Calculated properties

r²SCAN+rVV10 run on a Se vacancy with added F near the interface of amorphous Al2O3 on monolayer WSe2, 1.6 Å into the monolayer WSe2 from interface 1 (remark: one site in one model; shallow levels aren't counted; includes a wider rearrangement of the stack) finished: stable charge state with the Fermi level at the VBM of monolayer WSe2 = 1 e, equilibrium charge state (EF at the 1L-WSe2 CBM) = -2 e